Simulation summary

## CaReN3 [C2/c]
r²SCAN results
energy separation to the next conduction band at the CBM: 0.24 eV
minimum splitting between the top two valence bands near the VBM: 0.00 eV
lowest hole effective mass in any crystal direction: 2.73 m_e
maximum eigenvalue of the hole effective-mass tensor: 3.51 m_e
energy separation between the VBM and the opposite-spin valence band edge: 0.00 eV
energy separation to the next band at the valence band maximum: 0.05 eV

## ZrMo2O8 [C2/c]
r2SCAN+rVV10 results
energy separation to the next conduction band at the CBM: 0.23 eV
minimum splitting between the top two valence bands near the VBM: 0.00 eV
lowest hole effective mass in any crystal direction: 2.30 m_e
maximum eigenvalue of the hole effective-mass tensor: 5.66 m_e
energy separation between the VBM and the opposite-spin valence band edge: 0.00 eV
energy separation to the next band at the valence band maximum: 0.06 eV

## KTlGeS3 [C2/m]
r2SCAN+rVV10 results
energy separation to the next conduction band at the CBM: 1.45 eV
minimum splitting between the top two valence bands near the VBM: 0.18 eV
lowest hole effective mass in any crystal direction: 0.51 m_e
maximum eigenvalue of the hole effective-mass tensor: 4.41 m_e
energy separation between the VBM and the opposite-spin valence band edge: 0.00 eV
energy separation to the next band at the valence band maximum: 0.43 eV

## Sr$_{4}$Bi$_{2}$O [No. 107]
r2SCAN+rVV10 results
energy separation to the next conduction band at the CBM: 0.32 eV
minimum splitting between the top two valence bands near the VBM: 0.00 eV
lowest hole effective mass in any crystal direction: 0.28 m_e
maximum eigenvalue of the hole effective-mass tensor: 1.77 m_e
energy separation between the VBM and the opposite-spin valence band edge: 0.00 eV
energy separation to the next band at the valence band maximum: 0.00 eV